Pb₂MgSSe₂ (space group No. 36) was studied in DFT (PBEsol) (remark: doubtful), where its static dielectric constant equals 53.5.
Within DFT (PBEsol), HgBe3S2Se2 (space group Pmm2) (+1.6% biaxial strain in the (001) plane, other dimensions held) is found to have a static dielectric constant of 13.3.
MgSr₄AsP₇ (space group No. 8) was studied in DFT (PBEsol) (remark: doubtful), where its static dielectric constant equals 19.0.
Within DFT (r2SCAN), AgCs₅O₂Te (space group No. 123) is found to have a static dielectric constant of 9.7.
Within DFT (r2SCAN), Na2SnO3 (space group C2/c) is found to have a static dielectric constant of 6.1.
Within DFT (PBEsol), CdRbK₃As₂ (space group No. 160) (remark: doubtful) is found to have a static dielectric constant of 8.9.
Within DFT (LDA), Sr₄SbPBr₂ (space group No. 119) (remark: doubtful) is found to have a static dielectric constant of 14.8.
Within DFT (r2SCAN), CuInSiS4 (space group I-4) (-1% biaxial strain in the (001) plane) is found to have a static dielectric constant of 9.0.
Ba₂SbBr (space group No. 166) was studied in DFT (PBEsol) (remark: doubtful), where its static dielectric constant equals 16.2.
Within DFT (r2SCAN), Sn₂RbCsO₃ (space group No. 166) (P = 3 GPa) (remark: doubtful) is found to have a static dielectric constant of 8.5.
Within DFT (PBEsol), AlNaTe₂ (space group No. 164) (remark: doubtful) is found to have a static dielectric constant of 16.1.
AlZn₂NaS₄ (space group No. 121) was studied in DFT (PBEsol), where its static dielectric constant equals 8.0.
LuLiS₂ (space group No. 141) was studied in DFT (PBEsol), where its static dielectric constant equals 19.2.
Within DFT (PBEsol), Na2AcYTe3S (space group Pm) is found to have a static dielectric constant of 15.5.
Measurements on unstrained BaZrO3 (perovskite, Pm-3m) find a static permittivity of 43 (298 K). barium zirconium oxide (BaZrO₃) (space group No. 140) (applied [110]–[001] shear of +1.5%) was studied in DFT (r2SCAN), where its static dielectric constant equals 51.5.
Cd₃BeS₄ (space group No. 215) was studied in DFT (r2SCAN), where its static dielectric constant equals 9.0.
BeCdGe2P4 (space group I-4) was studied in DFT (PBEsol) (remark: doubtful), where its static dielectric constant equals 13.8.
Within DFT (PBEsol), MgCdSi2As4 (space group I-4) (remark: doubtful) is found to have a static dielectric constant of 14.1.
NaMgAsO4 (space group I-4) (at 10 GPa) was studied in DFT (r2SCAN), where its static dielectric constant equals 4.9.
gallium sesquitelluride (Ga₂Te₃) (space group No. 109) (biaxial ε_∥ = +1.5%, (001) plane) was studied in DFT (PBEsol) (remark: doubtful), where its static dielectric constant equals 10.7.
Within DFT (PBEsol), HfK₂F₄Br₂ (space group No. 12) is found to have a static dielectric constant of 5.8.
In the lab, unstrained AgInTe2 (I-42d) shows a static permittivity of 8.1 (300 K, E perpendicular to [111]). AgInTe2 (space group I-42m) (+1% biaxial strain in the (110) plane) was studied in GAM (remark: doubtful), where its static dielectric constant equals 10.8.
Within DFT (PBEsol), BeCd2ZnTe4 (space group I-4) is found to have a static dielectric constant of 11.3.
Zn₃MgS₃Te (space group No. 31) was studied in r2SCAN+D4, where its static dielectric constant equals 8.5.